## cubic Nb6AlSb (niobium aluminum antimonide) [Pm-3, cubic], using the Nb6AlAs cell parameters
GGA-PBEsol results
near-Fermi-level density of states (DOS, window half-width ≈ 0.2 eV): 1.273 states/eV per atom

## trigonal ZrSi4C5 [P3m1, trigonal]
GGA-PBEsol results
lowest optical phonon frequency at Γ (imaginary shown as negative): 49.96 1/cm

## zinc blende indium antimonide
r²SCAN results
empirically estimated Vickers hardness: 3.411 GPa
longitudinal sound velocity vl (polycrystalline): 3.644 km/s
transverse wave speed cT in a polycrystalline solid: 2.013 km/s
Debye temperature from elastic constants: 203.7 K
measured: microindentation hardness 220 kgf/mm², longitudinal speed of sound 3.66 km/s (298 K), transverse speed of sound 1.91 km/s (293 K), Debye temperature 203 K

## monoclinic Bi2Sb2Se3Te3 [Cm, monoclinic]
PET-MAD-S 1.6+D3(BJ) (machine-learned potential) results
remark: without LO-TO splitting
highest optical phonon frequency at Γ: 183 1/cm

## ScAlN2 [P4/mmm]
GGA-PBEsol results
Hill shear modulus: 177.7 GPa
isotropic Young's modulus in the Voigt–Reuss–Hill (VRH) scheme: 422.8 GPa
second-order elastic constant C11: 487.6 GPa
second-order elastic constant C12: 64.93 GPa
second-order elastic constant C13: 133.3 GPa

## rhombohedral chromium(III) selenide, (0001) biaxial strain, ε∥ = +2.4%, ε⊥ = 0
r²SCAN results
remark: doubtful
near-Fermi-level density of states (DOS, window half-width ≈ 0.2 eV): 0.070 states/eV per atom
spin polarisation near the Fermi level: 90.56 %

## rhombohedral Zn2SnSiO6 [R3, rhombohedral], (0001) biaxial strain, ε = +2.4%
GGA-PBEsol results
strain perpendicular to the (0001) plane: -1.598 %

## monoclinic ordered WSe0.25S1.75 [Cm, monoclinic], (100) biaxial strain, ε∥ = -3.6%, ε⊥ = 0
GFN1-xTB (tight binding) results
remark: doubtful
electron band mass: 0.55 mₑ

## CrFeBr6 (chromium iron bromide), two-dimensional (2D) nanosheet
GGA-PBEsol results
remark: not the ground state
ionisation energy: 6.30 eV

## NiAgIn [P63/mmc], on the lattice of NiCuIn
GGA-PBE results
near-Fermi-level density of states (DOS, window half-width ≈ 0.2 eV): 0.448 states/eV per atom
largest local magnetic moment (spin contribution): 0.000 μ_B

## trigonal Co2NiSi6 (cobalt nickel silicide) [P-3m1, trigonal], (0001) biaxial strain, ε = -3.6%
DFT-LDA results
theoretical band gap: 0.00 eV

## trigonal TaSi5C3Ge3 [P3m1, trigonal]
rev-vdW-DF2 results
mean atomic volume: 15.0 Å³/atom

## SnSiO4 [F222], -1% biaxial strain in the (001) plane
rigid-ion Morse (force field) results
mean atomic volume: 18.1 Å³/atom

## D022 titanium trialuminide
r²SCAN results
near-Fermi-level density of states (DOS, window half-width ≈ 0.2 eV): 0.410 states/eV per atom
Fermi-surface average of vF: 4.945 10⁵ m/s

## monoclinic ordered W0.5Mo0.5O3 [P21/m, monoclinic], (001) biaxial strain, ε = -1%
rVV10 results
electron band mass: 0.51 mₑ

## orthorhombic HfWNb2O8 (hafnium tungsten niobium oxide) [Pmmm, orthorhombic]
GGA-PBEsol results
near-Fermi-level density of states (DOS, window half-width ≈ 0.4 eV): 0.476 states/eV per atom